[HSE06] rutile tin(IV) oxide, substitutional Ga on the Sn site (Ga_Sn), most stable geometry for each charge state (remark: the supercell may bias an open shell's anisotropy; not checked against measurements): hydrostatic strain-induced shift in formation energy for charge state q = +1 at ΔV/V = -1.5%, with EF at the valence band maximum = -35 meV, hydrostatic strain-induced shift in formation energy for charge state q = +1 at ΔV/V = +1.5%, with EF at the valence band maximum = 27 meV, strain-induced shift in formation energy under -2% in-plane biaxial strain on (001), q = +1, EF = E_VBM = -48 meV, strain-induced shift in formation energy under +2% in-plane biaxial strain on (001), q = +1, EF = E_VBM = -9 meV, change in defect formation energy at -1% strain under uniaxial stress along [100], charge state +1, Fermi level at the VBM = -7 meV, change in defect formation energy at +1% strain under uniaxial stress along [100], charge state +1, Fermi level at the VBM = -1 meV
[r2SCAN + harmonic transition-state theory] regular O atom near the interface of HfO2/SiO2 on Si(001), 1.3 Å into the amorphous SiO2 from interface 1, the upper (001) face of Si against SiO2, total charge +1, reaction: H in a bond of the channel → H on the interface's O (remark: one path at one site in one model; only H's modes are counted; no tunnelling; not checked against measurements): KIE (kH/kD) of the reverse reaction at 125 °C = 5.0, KIE (kH/kD) of the reverse reaction at 400 °C = 2.6
[r2SCAN+rVV10] Si (001) (2×1 phase, H-capped elsewhere), band of the twist of SiH2 bonded to two Si (one mode per cell) at the reacting site before the step Cl* + H* → HCl(g) (with one atom from each of two neighbouring top atoms that aren't dimerised (SiH-Cl and SiH-H); each site atom also has an outer H), cell area 2.4 nm² (remark: not checked against measurements; this method's intensities are noisy on Si and Ge, and weak ones by twofold or more): IIR per cell (E ⊥ surface) = 0.4 km/mol
[rev-vdW-DF2] PH2 adsorbed on the Al/Ir termination of IrAl(110): nearest surface Ir distance from adsorbate P = 2.32 Å, nearest surface Al distance from adsorbate P = 2.91 Å, adsorbate P–H bond length = 1.43 Å
[transition-state theory on rev-vdW-DF2//r2SCAN+rVV10] pristine TiN(100), reaction [C5H8O2]H* + RuO4 → [C5H8O2]ORuO2(OH)* at a full inhibitor layer of pivalic acid (bound by tBuCOOH → C5H9O2* + ½ H2; 3.9 per nm²), 1.78 nm² periodic slab, gas held at 10 Pa (remark: not checked against measurements; an unconfirmed saddle; each molecule is taken to wait as the bound ion; its electronic state is in doubt; the adsorbed precursor is ionized, so this holds only at about one per cell; the reference layer relaxed to a lower form; with estimated vibrations): log10(net TOF / s⁻¹) at 150 °C, without competing reactions = -8.1, log10(net TOF / s⁻¹) at 250 °C, without competing reactions = -6.6, log10(net TOF / s⁻¹) at 350 °C, without competing reactions = -7.0
[LAK on r2SCAN geometries] amorphous indium gallium zinc oxide with an atomic ratio of In:Ga:Zn = 5:1:3, In atom (bonded to 6 O at 2.13 to 2.47 Å), defect-free quenched configuration #4 (remark: such values missed their lab check, which had only other elements; a learned potential made the glass): ¹¹⁵In NQCC (C_Q) = 226 MHz
[PBE0-D3(BJ)] gaseous BBr3(PH3): B-Br bond length (central atom to ligand) = 1.990 Å, B-P bond length (central atom to ligand) = 1.951 Å, q(B) of the central atom, IAO = -0.23 e, central-atom B charge from Bader charge analysis = 1.46 e
[HSE06+rVV10 on r2SCAN+rVV10 geometries] single Fe adatom on free-standing monolayer h-BN containing a B monovacancy with its 3 edge atoms substituted by O (remark: not checked against measurements; assumes that the spin changes freely): energy barrier for passing through the monolayer from the landing site = 2.67 eV
[r2SCAN on r2SCAN+rVV10 geometries] bare W(110) surface, C atom (in C2H5Al; bonded to 3 H and C) of reacted AlEt3 (split into C2H5Al (on W) and 2 × C2H5 (on W)), areal coverage of 0.88 per square nanometer (remark: other products may be lower): ground-state q_Bader(C) = -0.01 e
[PBEsol] zincblende indium monoarsenide (space group F-43m), substitutional Be on the In site (Be_In), net charge -1 e (remark: the host's gap nearly or wholly closes in this functional): Be self-force constant (same in all directions) = 5.7 eV/Å²
[ωB97M-V/SMD//B3LYP-D4] first transition state in the aqueous cleavage of the Si-N bond of SiF-NH at a corner of the cage Si4(NH)6, whose other corners bear H (a cluster model of silicon nitride) by water, 3 further explicit waters, in pure water, associative path; at this point: Si-O forms and 3 H transfers: Wiberg bond index (WBI) for the Si-N bond to the departing group = 0.65, IAO-derived charge of the silicon center = 1.77 e, IAO charge on the leaving N = -1.21 e, Wiberg bond index (WBI) for the incipient Si–O bond = 0.56
[RPBE//rev-vdW-DF2] reaction SiF* + H* → HF* + Si* on Si-terminated Mo5Si3(110) (remark: not checked against measurements): ΔEr (each adsorbed species calculated separately) = 1.75 eV
[HSE06 on r2SCAN geometries] amorphous In-Ga-Zn oxide (In:Ga:Zn = 3:1:2), In atom (bonded to 5 O; 2.66 Å from the defect) at interstitial H (charge +1; as a hydroxyl; nearest metals Zn at 2.4 Å, In at 2.7 Å, In at 2.7 Å, In at 2.7 Å and Ga at 3.4 Å) (remark: such values missed their lab check, which had only other elements; a learned potential made the glass): ¹¹⁵In NQCC (C_Q) = -80 MHz
[optB86b-vdW] a stack of α-In2Se3-type In2S3 (fourfold side down), α-In2Se3-type In2S3 (fourfold side up) and α-In2Se3-type In2S3 (fourfold side down) (bottom to top) in AbBcA BaCcB CaAbC stacking, sites lettered from the bottom, anions in capitals (remark: not checked against measurements): interlayer distance between the facing atomic planes of layers 1 and 2 from the bottom = 2.893 Å, interlayer distance between the facing atomic planes of layers 2 and 3 from the bottom = 2.953 Å
[r2SCAN-D4//ωB97X-D3(BJ)] the gas-phase dissociative ionization e⁻ + ReBr → Re⁺ + Br + 2 e⁻ (remark: not checked against measurements; a ground state's spin is unsure): 0 K thermochemical threshold energy = 10.52 eV
[r2SCAN+rVV10] a free-standing (010) film of 6 cation layers cut from antipolar orthorhombic (Pbca) HfO2, indexed on a 10.0 × 5.2 × 5.0 Å cell, with 5 H2O taken up on each face per 50 Å² cell (remark: not checked against measurements): surface stress along the 5.04 Å cell edge (tensile positive) = -2.16 N/m, in-plane surface stress normal to the 5.04 Å lattice vector (positive = tensile) = -0.46 N/m, absolute in-plane shear surface stress parallel to the 5.04 Å cell edge = 0.00 N/m